First-principles data

formula	symmetry	system	method	Bader charge on Mo [e]	nearest Mo–Ir separation [Å]	height h_Mo above the highest host surface atom [Å]
iridium (Ir)	Fm3̄m, cubic	(111) cleavage through a layer of substitutional Mo on Ir sites, molybdenum sheet concentration 3.91/nm², equivalent to 1 in every 4 primitive planar cells, neutral supercell, split at an interlayer distance of 2.22 Å and then relaxed, Mo on the exposed face	DFT (r2SCAN)	1.08	2.654	-0.01